Simulation summary

hauerite (MnS2) in Pa-3; SCAN (remark: in its own antiferromagnetic order); net spin moment 0.00 Bohr magnetons per atom
chalcocyanite (CuSO₄); vdW-DF-cx (remark: in its own antiferromagnetic order); net spin moment 0.00 Bohr magnetons per atom